First-principles data

[r²SCAN+rVV10 with HSE06 band edges] BaCu2Se2 (101) (Pnma) on top of GeSb2Te4 (0001) (R-3m): band offset VBM(BaCu2Se2) − VBM(GeSb2Te4) = -0.121 eV, band offset CBM(BaCu2Se2) − CBM(GeSb2Te4) = 1.34 eV
[r²SCAN+rVV10] film of NdGa2 (0001) (P6/mmm) on RbLaS2 (0001) (R-3m) (remark: this method failed a lab check: work of separation): work of separation = 0.407 J/m2
[r²SCAN+rVV10] film of Ba2SnO4 (001) (I4/mmm) on MgSe2 (100) (Pa-3): work of separation = 0.330 J/m2, minimum interfacial distance = 3.04 Å, dipole-induced potential shift at the interface = -0.818 eV
[r²SCAN+rVV10 with HSE06 band edges] Ir2Si (100) (Pnma)/BaTiO3 (100) (Amm2) stack (remark: this method failed a lab check: a barrier's change between two metals on one substrate): Ec − EF at the interface = 0.574 eV, EF − Ev at the interface = 2.94 eV
[r²SCAN+rVV10] film of BeO (0001)A (P63mc) on Al2O3 (01-12) (R-3c): work of separation = 1.83 J/m2, minimum interfacial distance = 1.68 Å, dipole-induced potential shift at the interface = -1.12 eV
[HSE06 + SOC] In0.5Al0.5As0.8125P0.1875/InP on InP(001): band offset CBM(InP) − CBM(In0.5Al0.5As0.8125P0.1875) = -0.293 eV, band offset VBM(In0.5Al0.5As0.8125P0.1875) − VBM(InP) = 0.136 eV, calculated bandgap of In0.5Al0.5As0.8125P0.1875 = 1.54 eV, calculated bandgap of InP = 1.38 eV
[r²SCAN+rVV10 with HSE06 band edges] Cu2GeTe3 (010) (Imm2)/PbSe (100) (Fm-3m) stack, lattice match 3 (remark: this method failed a lab check: a barrier's change between two metals on one substrate): EF − Ev at the interface = 0.490 eV
[r²SCAN+rVV10] film of PbTiO3 (100) (P4mm) on Nd2O3 (0001) (P-3m1): work of separation = 1.40 J/m2, minimum interfacial distance = 1.85 Å, dipole-induced potential shift at the interface = -0.110 eV
[r²SCAN+rVV10] film of Al (100) (Fm-3m) on TaB2 (10-12) (P6/mmm), lattice match 2: work of separation = 3.18 J/m2, minimum interfacial distance = 2.27 Å, junction contact potential = 0.133 eV
[r²SCAN+rVV10] Fm-3m ScN(100) on P63/mmc CuScO2(10-10): work of separation = 1.28 J/m2, minimum interfacial distance = 2.01 Å, dipole-induced potential shift at the interface = -0.915 eV
[r²SCAN+rVV10] film of AgCuS (010) (Cmcm) on Ge (100) (Fd-3m): minimum interfacial distance = 2.34 Å, dipole-induced potential shift at the interface = 0.364 eV
[r²SCAN+rVV10 with HSE06 band edges] 1L-ZrS2/1L-HfS2: band offset CBM(ZrS2) − CBM(HfS2) = -0.134 eV
[r²SCAN] Li/Ga2AsP (001): interfacial energy γ = -2.69 J/m2
[r²SCAN with HSE06 band edges] Mo on amorphous HfO2 (remark: a learned potential made the glass; doubtful): EF − Ev at the interface = 3.88 eV
[HSE06 + SOC] junction between Ga0.75Al0.25As and In0.625Al0.125Ga0.25P grown on GaAs(001): band offset CBM(In0.625Al0.125Ga0.25P) − CBM(Al0.25Ga0.75As) = -0.0588 eV, band offset VBM(Al0.25Ga0.75As) − VBM(In0.625Al0.125Ga0.25P) = 0.352 eV, calculated bandgap of Ga0.75Al0.25As = 1.62 eV, calculated bandgap of In0.625Al0.125Ga0.25P = 1.92 eV
[r²SCAN] CaCu6Ge2(023) slab (space group #63): surface energy γ = 1.14 J/m2